Task: estimate the LDA result for TlTaF6 (R-3m, rhombohedral).
Answer: formation enthalpy -3.2 eV/atom

Q: What does HSE06 give for Cs2Na3LiAs2 (Pm, monoclinic)?
A: The formation enthalpy is -0.5 eV/atom.

Q: What does MACE-MPA-0 (machine-learned potential) give for SrSiP (P4/nmm, tetragonal)?
A: The formation enthalpy is -0.6 eV/atom.

Task: estimate the HSE06 result for V2Al3Zn3 (C222, orthorhombic) (remark: doubtful).
Answer: formation enthalpy -0.2 eV/atom

Task: estimate the RPA@r²SCAN result for Al2RuPd (Fm-3m, cubic).
Answer: formation enthalpy -0.8 eV/atom

Q: What does PET-OMat-S (machine-learned potential) give for TiPdZnIn (F-43m)?
A: The formation enthalpy is -0.3 eV/atom.

Task: estimate the PET-OMat-S (machine-learned potential) result for Sc2N (R-3m, rhombohedral).
Answer: formation enthalpy -1.3 eV/atom

Task: estimate the PBEsol result for LiHTe (Ama2).
Answer: formation enthalpy -0.4 eV/atom

Task: estimate the PET-OMAD-S (machine-learned potential) result for Sn8PbSi (I-4).
Answer: formation enthalpy 0.1 eV/atom

Q: What does BEEF-vdW give for Zr2TiSSe5 (Cm)?
A: The formation enthalpy is -1.3 eV/atom.

Task: estimate the MS0 result for Nb2Ru (P-3m1, trigonal).
Answer: formation enthalpy -0.3 eV/atom

Q: What does PBEsol give for MgPd2As (Fm-3m)?
A: The formation enthalpy is -0.5 eV/atom.

Q: What does SOGGA give for Ta4SbC2As (P-6m2, hexagonal)?
A: The formation enthalpy is -0.5 eV/atom.

Task: estimate the r2SCAN result for Pd2AuIn (P4/mmm, tetragonal).
Answer: formation enthalpy -0.5 eV/atom

Task: estimate the vdW-DF-cx result for CrCu2Pd (P4/mmm, tetragonal).
Answer: formation enthalpy 0.1 eV/atom

Task: estimate the MACE-MPA-0 (machine-learned potential) result for SrPbHgO2ICl (Cm, monoclinic).
Answer: formation enthalpy -1.5 eV/atom